a free-standing (011) film of 8 cation layers cut from monoclinic (P21/c) HfO2 (with 3 HCl taken up on each face per 37 Å² cell) was studied in one-shot HSE06 on r2SCAN+rVV10 orbitals and geometries (remark: not checked against measurements; some molecules are loosely bound and turn easily; sensitive to the arrangement of H), where its ionisation energy change ΔIE from the bare film (bulk band-edge reference, two-face average) equals 2.41 eV. a free-standing (001) slab of monoclinic (P21/c) ZrO2 with 6 cation layers (adsorbate density 1 HCl/27 Å² on each face) was studied in one-shot HSE06 on r2SCAN+rVV10 orbitals and geometries (remark: not checked against measurements; sensitive to the arrangement of H), where its ionisation energy change ΔIE from the bare film (bulk band-edge reference, two-face average) equals 0.02 eV. a free-standing (-101) slab of monoclinic (P21/c) Hf0.5Zr0.5O2 with 8 cation layers (Hf/Zr in alternate layers, double-sided adsorption, 5 H2O per side, cell area 35 Å²) was studied in one-shot HSE06 on r2SCAN+rVV10 orbitals and geometries (remark: not checked against measurements; some molecules are loosely bound and turn easily; sensitive to the arrangement of H), where its ionisation energy change ΔIE from the bare film (bulk band-edge reference, two-face average) equals -0.43 eV.